r2SCAN meta-GGA predicts that monoclinic MgZn3Hg2Te6 (magnesium zinc mercury telluride) in C2 (+1.6% biaxial (001) strain at constant perpendicular cell length) has an electron effective mass of 0.08 m_e.